DFT results

RPBE//r²SCAN+rVV10 predicts that the removal of one surface atom as InCl(g) on clean InP(110) surface after uptake of 5.4 Cl atoms/nm² (1.47 nm² surface cell) (remark: not checked against measurements; a rebuilt layer, which a real surface needn't reach; an upper bound) has a removal energy (at the easiest site found, with any ligands taken from the surface) of 1.64 eV.
r2SCAN meta-GGA predicts that an O atom (bonded to 3 Ga at 1.82 to 1.99 Å) in amorphous gallium zinc oxide with an atomic Ga:Zn ratio of 5:1 (defect-free quenched configuration #6) (remark: such values missed their lab check; a learned potential made the glass; the sign means little, as η is near 1) has a quadrupole coupling C_Q of ¹⁷O of 4.24 MHz and a field-gradient asymmetry η of 0.99.